Calculated properties

[PET-MAD-S 1.6 (machine-learned potential)] RbNa2P [Pmmn]: modulus of rigidity (Hill average) = 11.16 GPa, Young's modulus (Voigt–Reuss–Hill average) = 27.68 GPa, Poisson's ratio (Voigt–Reuss–Hill average) = 0.240, polycrystalline P-wave velocity = 3.771 km s⁻¹, isotropic aggregate VS = 2.206 km s⁻¹, θD^el = 236.0 K